Calculated properties

With r2SCAN+rVV10, we obtain for antipolar orthorhombic Pbca HfO$_2$ with a strontium cation fraction of 3.12% and a compensating oxygen-vacancy concentration of 1.56% of O sites (in-plane lattice fixed to the polar phase's (001) plane at +2% biaxial strain, most stable orientation of this phase, one Hf$_{31}$SrO$_{63}$ special quasirandom structure) an effective coordination number of Sr of 6.3, an average bond length of Sr of 2.480 angstrom, an effective coordination number of Hf of 6.7, an average bond length of Hf of 2.140 angstrom, an effective coordination number of O of 3.4 and an average bond length of O of 2.140 angstrom.

Calculations on non-polar orthorhombic (Pbcn) HfO2 with Sr on 3.12% of the cation sites, compensating vacancies on 1.56% of the O sites and uncompensated vacancies on 1.56% of the O sites (stress-free, one quasi-random Hf31SrO62 cell) with r2SCAN+rVV10 yield an effective coordination number of Sr of 5.8, an average bond length of Sr of 2.451 angstrom, an effective coordination number of Hf of 5.7, an average bond length of Hf of 2.077 angstrom, an effective coordination number of O of 2.9 and an average bond length of O of 2.079 angstrom.

Calculations on antipolar orthorhombic (Pbca) HfO2 with Sr on 6.25% of the cation sites and compensating vacancies on 3.12% of the O sites (clamped to the polar phase's (111) plane at 0% biaxial strain, in its own lowest orientation, one quasi-random Hf30Sr2O62 cell) with r2SCAN+rVV10 yield an effective coordination number of Sr of 7.1, an average bond length of Sr of 2.517 angstrom, an effective coordination number of Hf of 6.6, an average bond length of Hf of 2.127 angstrom, an effective coordination number of O of 3.3 and an average bond length of O of 2.129 angstrom.